Computed values

According to DFT (r2SCAN), BeSnN2 in Pna21 has a bulk modulus B0 of 169 GPa.
According to DFT (r2SCAN), Ca₂Pt₄ZnAl₃ in P4̄m2 has a bulk modulus B0 of 117 GPa.